r²SCAN+rVV10 gives a 180° ferroelectric domain wall lying in the (21-30) plane of wurtzite BN (stepped IDB* (a kink each 2½ cells), propagating through movement of those kinks, under -4% c-plane biaxial strain) an average boron bond length within a domain of 1.524 angstrom, an avg. B bond length, DW region of 1.516 angstrom and a mean bond length of B at the moving wall's transition state of 1.512 angstrom.